DFT results

transition-state theory on HSE06-D3(BJ)//r²SCAN+rVV10 gives the ligand transfer O* + CF4 → O-CF3* + F*, which hands F to a top Si atom (originally bonded to 4 O) on a-SiO2 with 1.4 free OH/nm² (A = 1.45 nm² per surface cell) (remark: not checked against measurements; a lower path may exist; one patch of a glass that a learned potential made; the site is in a strained three-membered ring; the surface is metastable, as it has a lower form) a log10 of the gas-surface reaction rate per open site in s⁻¹ at 1 Torr and 150 °C, gas phase as the initial state of -37.0, a log10 of the gas-surface reaction rate per open site in s⁻¹ at 1 Torr and 250 °C, gas phase as the initial state of -29.6, a log10 of the gas-surface reaction rate per open site in s⁻¹ at 1 Torr and 350 °C, gas phase as the initial state of -24.6, a common logarithm of the elementary-step rate constant in s⁻¹ at 150 °C, referenced to the adsorbed state of -28.5, a common logarithm of the elementary-step rate constant in s⁻¹ at 250 °C, referenced to the adsorbed state of -20.8 and a common logarithm of the elementary-step rate constant in s⁻¹ at 350 °C, referenced to the adsorbed state of -15.6. transition-state theory on HSE06-D3(BJ)//r²SCAN+rVV10 with a ωB97M-V cluster correction predicts that the etch step (*Ge)SiF3 + H2O(g) → *GeH + SiF3(OH)(g) (H2O breaking the last Si-Ge back bond) on Ge(111) surface with each topmost Ge atom bonded to one H atom (1.25 nm² slab model) (remark: r2SCAN+rVV10 missed its lab check on barriers) has a log10 of the elementary-step rate per free surface site in s⁻¹ from the gas at p = 1 Torr and T = 25 °C of -19.6, a log10 of the elementary-step rate per free surface site in s⁻¹ from the gas at p = 1 Torr and T = 250 °C of -10.2, a log10 of the elementary-step rate per free surface site in s⁻¹ from the gas at p = 1 Torr and T = 600 °C of -5.0 and a decadic logarithm of the barrier-crossing rate constant in s⁻¹ from the adsorbed state at 25 °C of -12.6. transition-state theory on HSE06-D3(BJ)//r²SCAN+rVV10 with a ωB97M-V cluster correction gives the etch step (*N)2Si(OH)2 + HF(g) → (*N)SiF(OH)2 + *NH (HF breaking the Si-N back bond; once the site has reacted with 1 H2O; the site also has a dative bond to *NH2) on (0001) surface of β-Si3N4 terminated by NH2 (6.0 nm⁻²) and NH (6.0 nm⁻²) (1.50 nm² slab model) (remark: r2SCAN+rVV10 missed its lab check on barriers; a higher saddle may lie on the way; a lower path may exist; includes the relief of any strain from the step before) a log10 of the elementary-step rate per free surface site in s⁻¹ from the gas at p = 1 Torr and T = 250 °C of -3.1, a log10 of the elementary-step rate per free surface site in s⁻¹ from the gas at p = 1 Torr and T = 600 °C of -0.7, a decadic logarithm of the barrier-crossing rate constant in s⁻¹ from the adsorbed state at 25 °C of -9.4, a decadic logarithm of the barrier-crossing rate constant in s⁻¹ from the adsorbed state at 250 °C of 0.1 and a decadic logarithm of the barrier-crossing rate constant in s⁻¹ from the adsorbed state at 600 °C of 5.1.